Calculated properties

Q: What does DFT-PBEsol give for Ir2MnNd2 [C2/m, monoclinic]?
A: The magnetization M is 1.3 Bohr magnetons per atom.

Q: What does PBEsol+SOC give for Cr2NiZn [P4/mmm, tetragonal]?
A: The magnetization M is 0.0 Bohr magnetons per atom.

Q: What does DFT-PBEsol give for CoRh3Ru4 [Pm, monoclinic] (under biaxial strain of +1.6% in the (001) plane, other dimensions fixed)?
A: The magnetization M is 0.2 Bohr magnetons per atom.

Task: estimate the DFT-PBEsol result for Cu2O6PbSr3 [P1, triclinic] (atomic ordering with C2 symmetry) (remark: doubtful).
Answer: magnetization M 0.0 Bohr magnetons per atom

Q: What does DFT-HSE06 give for CoMnNi4 [Pm, monoclinic] (in the unit cell of CoPtNi4)?
A: The magnetization M is 1.5 Bohr magnetons per atom.

Task: estimate the MS0 result for MoSnSe4 [Imm2] (on the lattice of ZrSnSe4).
Answer: magnetization M 0.3 Bohr magnetons per atom

Task: estimate the WC result for CdGe2Mn3 [P6/mmm, hexagonal].
Answer: magnetization M 1.1 Bohr magnetons per atom

Task: estimate the DFT-r2SCAN result for CoCr8 [I4/mmm, tetragonal] (+3% (001) biaxial strain) (remark: doubtful).
Answer: magnetization M 0.4 Bohr magnetons per atom

Q: What does MVS give for BaMoO6W [P312, trigonal]?
A: The magnetization M is 0.2 Bohr magnetons per atom.

Q: What does DFT-r2SCAN give for MnO (manganese(II) oxide) [Cm, monoclinic] (at 4 GPa)?
A: The magnetization M is 0.0 Bohr magnetons per atom.

Q: What does DFT-PBEsol give for MnP2Sr [I4/mmm, tetragonal] (at 1.5 GPa)?
A: The magnetization M is 0.0 Bohr magnetons per atom.

Q: What does DFT-HSE06 give for MnPtBi2O8 [Cmmm]?
A: The magnetization M is 0.3 Bohr magnetons per atom.